Calculated properties

TASK run on an O vacancy near the interface of Al2O3 on As-terminated In0.5Ga0.5As(001), 1.3 Å into the amorphous Al2O3 from interface 2, the lower As-terminated (001) face of In0.5Ga0.5As against Al2O3, at a site bonded to 3 Al (remark: one site in one model; includes a wider rearrangement of the stack; not converged with the cell's size; a lower structure may be missing; the same calculation in HSE06 missed its lab check) finished: defect transition level (+2/0) above EV of In₀.₅Ga₀.₅As = 0.17 eV
HISS run on V_Ga near the interface of pseudomorphic In₀.₅Ga₀.₅As on InP(001), 2.3 Å from interface 1 on the In₀.₅Ga₀.₅As side, site with 4 As neighbors (remark: one site in one model; the defect moves or rebonds away from this site; not converged with the cell's size; the same calculation in HSE06 missed its lab check) finished: defect transition level (+3/+1) above EV of In₀.₅Ga₀.₅As = 0.04 eV, defect transition level (+1/-2) above EV of In₀.₅Ga₀.₅As = 0.66 eV